{"formula": "reaction Ir(C2H4)2(acac)* → Ir(C2H4)2* + acac* on Ir(211) precovered with 6.6 CH3 per nm²", "case": "1.82 nm² cell, acac: acetylacetonate", "xc": "harmonic transition-state theory on RPBE//rev-vdW-DF2", "remark": "the barrier may be far too high, as the path may not begin at the reactant's lowest pose; any barrier to entering the layer is left out; DFT didn't follow the whole path; may be too fast, as any rise to the separated fragments isn't counted", "log10 of the reaction probability per collision from the gas (300 °C, if the layer doesn't block it)": -43.2}
{"formula": "the reaction CH3CH2I* → CH3CHI* + H* on Ru(0001) precovered with 1.3 PhEt per nm²", "case": "1.59 nm² cell, PhEt: ethylbenzene", "xc": "harmonic transition-state theory on r2SCAN+rVV10//rev-vdW-DF2", "remark": "the same calculation in rev-vdW-DF2 missed its lab check on clean surfaces' barriers; any barrier to entering the layer is left out; further bonds break past the saddle", "log10 of the reaction probability per collision from the gas (300 °C, if the layer doesn't block it)": -1.8}
{"formula": "H2O2* dissociation to OOH* and H* on the Rh(111) surface with 1.9 preadsorbed EtCp ligands per nm²", "case": "simulation cell of 1.57 nm² in the surface plane", "xc": "harmonic transition-state theory on r2SCAN+rVV10//rev-vdW-DF2", "remark": "the same calculation in rev-vdW-DF2 missed its lab check on clean surfaces' barriers; any barrier to entering the layer is left out; the slab's lower magnetic state isn't used; may be too fast, as any rise to the separated fragments isn't counted; a reactant or product has no intact minimum", "log10 of the reaction probability per collision from the gas (300 °C, if the layer doesn't block it)": -0.2}
{"formula": "the reaction chd* → cyclo[CH2CHCHCHCHCH]* + H* on Mo(110) precovered with 1.7 C6H6 per nm²", "case": "1.75 nm² cell, chd: 1,3-cyclohexadiene", "xc": "harmonic transition-state theory on rev-vdW-DF2", "remark": "this method missed its lab check on clean surfaces' barriers; any barrier to entering the layer is left out; may be too fast, as any rise to the separated fragments isn't counted", "log10 of the reaction probability per collision from the gas (300 °C, if the layer doesn't block it)": 0.0}
{"formula": "reaction Al(CH3CH(CH2)CH3)3* → Al(CH3CH(CH2)CH3)2* + CH3CH(CH2)CH3* on Al/Ni-terminated NiAl(110) precovered with 1.8 CH3CH(CH2)CH3 per nm²", "case": "simulation cell of 1.64 nm² in the surface plane", "xc": "harmonic transition-state theory on optB88-vdW//rev-vdW-DF2", "remark": "the same calculation in rev-vdW-DF2 missed its lab check on clean surfaces' barriers; may be too fast, as any rise to the separated fragments isn't counted", "log10 of the reaction probability per collision from the gas (300 °C, if the layer doesn't block it)": 0.0}